YCo4Sn6 (I-42m), (001) surface, 4.6 Å film
functional: r2SCAN meta-GGA
calculated band gap: 0.0 eV

Ni6Cu3Sn2Sb (P-3m1), (10-10) surface, 3.6 Å film
functional: PBEsol+DMFT
calculated band gap: 0.0 eV

B1 CdTe
functional: rMS-RPBEl
calculated band gap: 0.0 eV
experimental value: CdTe (zinc blende, F-43m): band gap = 1.5 eV

Pd2ZnIn2 (P4/mbm), (100) surface, 10.3 Å film
functional: HSE06 hybrid DFT
calculated band gap: 0.0 eV

Sn2ZnO3 (Pmmn), sheet, 2 layers
functional: r2SCAN+D3(BJ)
calculated band gap: 1.6 eV

Fe₂Co₂Ge(0001) surface (R-3m), film thickness 12.4 Å
functional: HSE06 hybrid DFT
calculated band gap: 0.0 eV

GeTe (R-3m)
functional: HSE06 hybrid DFT
calculated band gap: 0.0 eV
experimental value: GeTe (amorphous): optical gap = 0.7 eV (298 K, Tauc gap)

Y₆In₂C(111) surface (Fm-3m), film thickness 11.2 Å
functional: HSE06 hybrid DFT
calculated band gap: 0.0 eV

YbNi₂P₂ (I4/mmm)
functional: HSE06 hybrid DFT
calculated band gap: 0.0 eV

TaW6 (I4/mmm), (101) surface, 9.4 Å film
functional: optB86b-vdW
calculated band gap: 0.0 eV

Sr₂Ga₂Ge(010) surface (C2/m), film thickness 6.3 Å
functional: HSE06 hybrid DFT
calculated band gap: 0.0 eV

HfTi₂O, (100) surface slab, ca. 9 Å thick, in the ordered crystal's own setting, outermost Ti sites occupied by Mo
functional: DFT (PBEsol)
calculated band gap: 0.0 eV

Ti₂FePtN (Cmmm)
functional: PBEsol+DMFT
calculated band gap: 0.0 eV

GaAl₂N₃, (010) surface slab, ~14 Å slab cut parallel to the {110} planes of the cubic parent structure
functional: HSEsol
calculated band gap: 3.7 eV

Ca₅N₂S₂ (C2/m)
functional: DD-RSH-CAM
calculated band gap: 2.9 eV

Rh₆CuAl₅ (Cmmm)
functional: HSE06 hybrid DFT
calculated band gap: 0.0 eV

Cd3Hg2Te5 (Imm2), (100) surface, 4.6 Å film
functional: r2SCAN meta-GGA
calculated band gap: 2.0 eV

RhCu₄Al₅, (110) surface slab, approximately 9 Å thick, {310} in cubic notation, with silver replacing the outermost copper
functional: HSE06 hybrid DFT
calculated band gap: 0.0 eV

CuVO₃(010) surface (Cm), film thickness 11.0 Å
functional: HSE06 hybrid DFT
calculated band gap: 0.5 eV

Ti₅Ta (P2/m)
functional: HSE06 hybrid DFT
calculated band gap: 0.0 eV

WC-type MoC
functional: HSE06 hybrid DFT
calculated band gap: 0.0 eV
experimental value: MoC (NaCl type, Fm-3m): band gap = 0 eV (a metal, no gap)

Mo₂SeTe₃ (Cm)
functional: HSE06 hybrid DFT
calculated band gap: 1.2 eV

Rb2SrSn2Se4 (C2/m), (010) surface, 4.2 Å film
functional: HISS
calculated band gap: 1.9 eV

HfFeNiSi₂(100) surface (I-4m2), film thickness 3.7 Å
functional: HISS
remark: doubtful
calculated band gap: 0.3 eV

MgScGa (P63/mmc), (10-10) surface, 4.1 Å film
functional: HSE06 hybrid DFT
calculated band gap: 0.0 eV

Sc₆Sb₃AsSe₂(010) surface (C2/m), film thickness 11.8 Å
functional: r2SCAN+D3(BJ)
calculated band gap: 0.0 eV

HfAg₄ (I4/mmm)
functional: HSE06 hybrid DFT
calculated band gap: 0.0 eV

Ag₄Hg₂Sn₂SOTe₆ (Cm)
functional: HSE06 hybrid DFT
calculated band gap: 0.6 eV

FeCo₅Al₆(010) surface (Cmmm), film thickness 18.0 Å
functional: r2SCAN+rVV10
calculated band gap: 0.0 eV

Pt₂Ni₂Cu₅Al(100) surface (C2), film thickness 8.4 Å
functional: HISS
calculated band gap: 0.0 eV

HfZrCSi(110) surface (P4/mmm), film thickness 12.5 Å
functional: optB86b-vdW
calculated band gap: 0.0 eV

RhPd (P-3m1)
functional: r2SCAN+SOC
calculated band gap: 0.0 eV